First-principles data

monoclinic ordered In0.75Ga0.25Sb (Cm, #8), (010)-oriented surface, 9.2 Å thick by DFT-PBE → surface formation energy 0.35 J/m^2